Computed values

Within hybrid DFT (HSE06), an O vacancy with added N near the interface of amorphous SiO2 on amorphous InGaZnO4 (0.7 Å into the amorphous InGaZnO4 from interface 2) (remark: one site in one model) is found to have a net spin moment (charge state -1) of 0.00 μB, a length of the N atom's shortest bond, to Si (charge state -1) of 1.66 Å and an intrinsic atomic orbital (IAO) charge of the N atom (charge state -1) of -1.29 e.

As substituting for the Si atom at a dangling-bond site (three O back bonds) near the interface between SiO2 and the polar faces of 4H-SiC (4.6 Å into the amorphous SiO2 from interface 1, the Si face (0001) of 4H-SiC against SiO2) was studied in hybrid DFT (HSE06) (remark: one site in one model), where its net spin moment (charge state 0) equals 0.00 μB, its length of the As atom's shortest bond, to O (charge state 0) equals 1.754 Å and its intrinsic atomic orbital (IAO) charge of the As atom (charge state 0) equals 1.33 e.